DFT results

1. Li2ZrF6 [P-31m, #162], -0.5% biaxial strain in the (0001) plane: DFT (LDA) (remark: doubtful) CBM effective mass 4.31 mₑ
2. ideal β-cristobalite SiO2: DFT-PBEsol CBM effective mass 0.59 mₑ [experiment: SiO2 (amorphous): electron mass = 0.5 m_e (film, tunnelling effective mass, thermally grown thin oxide, Fowler-Nordheim tunnelling)]
3. zinc-blende GaP, +2.4% biaxial strain in the (001) plane, other dimensions held: GLLB-SC CBM effective mass 0.11 mₑ [experiment: GaP (F-43m): electron mass = 0.25 m_e (n-type, cyclotron mass, B along [100], pulsed-field cyclotron resonance)]
4. InPO4 [Cmmm, #65]: DFT-r2SCAN CBM effective mass 0.27 mₑ
5. LaLuO3 [P3m1, #156]: DFT (LDA) CBM effective mass 1.14 mₑ
6. Mg3ZnO4 [Pmmm], +1.12% shear strain between [001] and [100]: DFT-PBE CBM effective mass 0.30 mₑ
7. LiPZr2O6 [P4/mmm]: mBJ CBM effective mass 0.64 mₑ
8. ordered CuAl0.5Ga0.5O2 [P-3m1, #164]: DFT-PBE CBM effective mass 0.52 mₑ
9. Al2SeS [P-6m2]: PBE+D3(BJ) CBM effective mass 0.50 mₑ
10. AgYS2 [R-3m, #166]: GLLB-SC CBM effective mass 0.88 mₑ
11. ordered Hf0.5Zr0.5S2 [P-3m1, #164]: DFT (LDA) CBM effective mass 0.58 mₑ
12. ordered Sn0.5Ge0.5O2 [I4_1md, #109], +3% biaxial strain in the (001) plane: DFT-r2SCAN CBM effective mass 0.22 mₑ
13. AgAuSc2O4 [P-6m2, #187]: DFT-PBEsol CBM effective mass 0.66 mₑ
14. Si3TiO8 [P-43m]: DFT-PBEsol (remark: doubtful) CBM effective mass 1.61 mₑ
15. ordered SrZr0.5Hf0.5O3 [Amm2, #38]: PBEsol+U CBM effective mass 0.65 mₑ
16. ordered Sn0.125Si0.875C [Cm, #8]: GFN1-xTB (tight binding) CBM effective mass 0.60 mₑ